Computed values

| Formula | Space group | System | Method | Remark | IP [eV] |
|---|---|---|---|---|---|
| CdZn4Te5 | I-4 | (100) face, d_slab = 14.6 Å | r2SCAN | - | 5.49 |
| Lu2MoO6 | I-42m | (101) surface, 7.7 Å film | WC | - | 6.40 |
| RbC | Pnma | (010) face, d_slab = 9.4 Å | HSE06 | - | 3.73 |
| Hf2Pt3S7Se3 | - | neutral Se vacancy defect (site 1 of 3) in a sheet, 30 atoms per supercell | r2SCAN | doubtful | 5.48 |
| SnZnSe2 | P6_3mc | nanosheet, 1 monolayer | LDA | doubtful | 6.40 |
| Fr2Te3 | Cmc2_1 | (110) face, d_slab = 6.9 Å | rMS-RPBEl | - | 3.88 |
| W2TiVO8 | Imm2 | (100) surface, 10.1 Å film | HSE06 | doubtful | 4.26 |
| PbCdSn2Te4 | C2/m | (010) face, d_slab = 8.8 Å | rev-vdW-DF2 | - | 4.68 |